r2SCAN+rVV10 gives amorphous SiO2-ZnO (molar ratio 86:14) (remark: a learned potential made the glass) a harmonic specific heat at 500 K of 0.894 J g⁻¹ K⁻¹ and a harmonic specific heat at 600 K of 0.951 J g⁻¹ K⁻¹.